DFT results

When Ga3As2Sb (Cm) is calculated with GGA-PBE, the lattice constant a is 7.229 Å, the lattice constant b is 12.53 Å and the lattice constant c is 4.181 Å.
When ordered Si0.5Ge0.5 (P3m1, trigonal) is calculated with GGA-PBEsol, the lattice constant a is 3.929 Å, the lattice constant c is 9.626 Å, the density is 3.899 g/cm³, the mean distance to the nearest neighbour is 2.397 Å and the shortest distance between two atoms other than H is 2.387 Å.